[DFT-r2SCAN] Ca2Y2AgAuTe6 in Amm2: cell volume per atom = 29.7 Å3/atom
[DFT-PBEsol] Sr2Li3Al4Si in P-4m2, tetragonal: cell volume per atom = 21.2 Å3/atom
[PET-MAD-S 1.6 (machine-learned potential)] VPdAl2 in P4/mmm, tetragonal: cell volume per atom = 14.2 Å3/atom
[DFT-r2SCAN] Ga2InSb2 in P-3m1, trigonal: cell volume per atom = 27.5 Å3/atom
[rVV10] 2H-SnS2, (10-10) plane strained biaxially by -1.6%: cell volume per atom = 23.0 Å3/atom
[SOGGA] LaAuZnAl2 in I-4m2, tetragonal: cell volume per atom = 19.9 Å3/atom
[DFT-r2SCAN] CaPt5 in P6/mmm: cell volume per atom = 18.1 Å3/atom
[DFT-PBEsol] AgBS2 in I-42d, tetragonal: cell volume per atom = 15.7 Å3/atom